Computed values

cubic In2O3, gold-for-indium substitution (Au_{In}), charge +1, spin 1/2, on the In site with 6 O at a mean 2.18 Å, about Ci symmetry, nucleus: In with 6 O at 2.12 to 2.28 Å, 3.38 Å from the atom with the most spin, mean of 2 alike | DD-PBE0 on HSE06 geometries (remark: this charge is never the stable one) | NQCC of ¹¹⁵In: 179 MHz | atomic spin population (Voronoi partitioning): -0.002 electrons